Simulation summary

Interstitial Ni in 4H-SiC (P63mc) (net spin 1 μB at charge +1 and 0 μB at charge 0) was studied in r2SCAN, where its mass-weighted displacement ΔQ between the charge states (+1/0) equals 1.20 amu^½ Å and its largest displacement of an atom between the charge states (+1/0) equals 0.13 Å.

the fourth intermediate in the aqueous cleavage of the Si-N bond of Si(NH2)3-NHSiF3 (a cluster model of silicon nitride) by water (helped by H3PO4) (3 further explicit waters, etchant at 1 mol/L, associative path; at this point: adduct) was studied in B3LYP-D4/C-PCM, where its Si-N distance (bond to the leaving group) equals 1.996 Å, its Si-O distance (new bond) equals 1.651 Å and its angle between the new bond and the bond to the leaving group equals 83 degrees.

Within rev-vdW-DF2, O₂ adsorbate on the Ti-terminated face of bare TiN(111) (coverage 1.08 per nm², reacted: split into 2 × O (on Ti), 1 O-O bond opened) (remark: the same calculation in r2SCAN+rVV10 missed its lab check) is found to have a reactive adsorption energy from the gas (negative if exothermic) of -11.37 eV.

Within r2SCAN ΔSCF on HSE06 geometries, a Si atom (bonded to 1 O at 1.66 Å and 3 Si at 2.34 to 2.38 Å; 0.8 Å into the Si from the interface) in a stack of compressively strained SiO₂/Si(001) (1.5% biaxial) (remark: atoms' shifts narrowly missed their lab check; one small model of the interface; the frozen core made Si's shifts 12% too large in test molecules) is found to have a core-level Si 2p binding-energy shift (relative to the mean line inside the Si) of 0.97 eV.

L10 PdZn (P4/mmm) was studied in RPBE (remark: not checked against measurements), where its Fermi surface area summed over both spins equals 26.7 Å⁻², its mean Fermi velocity equals 11.4 ×10⁵ m/s and its density of states at the Fermi level equals 0.223 states/(eV atom).

gaseous Si(CH2tBu)F3 (name: trifluoro(neopentyl)silane) was studied in ωB97X-D3(BJ), where its Si-C distance (center to ligand) equals 1.839 Å, its Si-F distance (center to ligand) equals 1.587 Å, its smallest C-Si-F angle equals 110 degrees, its largest C-Si-F angle equals 114 degrees, its smallest F-Si-F angle equals 106 degrees and its largest F-Si-F angle equals 107 degrees.

Within optB88-vdW//r2SCAN+rVV10, the reaction HfCp(OMe)3 → C8H13HfO3* + H* (by C-H scission; HfCp(OMe)3 = (cyclopentadienyl)trimethoxohafnium) at a full inhibitor layer of acetylacetone (enol) (bound by Hacac → C5H7O2* + ½ H2; 2.5 per nm²) on bare Ru(0001) surface (slab cell with a surface area of 1.57 nm²) (remark: not checked against measurements; the inhibitors move aside, over an unknown barrier) is found to have a transition-state energy (relative to the separated reactants) of 0.27 eV, an activation barrier (from the adsorbed state) of 1.31 eV, a shift of the transition-state energy by the inhibitor (inhibited less uninhibited surface, each at its best site) of 2.09 eV and a reaction energy (from the separated reactants to the adsorbed products) of -0.08 eV.

One impact of a neutral 4 eV Xe atom on bare Pt(111) (incident at 45° from the normal, on a line that passes 1.61 Å from Pt at the top and 1.20 Å from Pt at the top, slab at 0 K) was studied in r2SCAN molecular dynamics (remark: one trajectory, not a mean), where its greatest depth of the Xe (below the host's highest atom, negative above it) equals -2.06 Å, its closest approach of the projectile to any Pt atom equals 2.38 Å and its greatest recoil energy of any of the slab's Pt atoms equals 0.35 eV.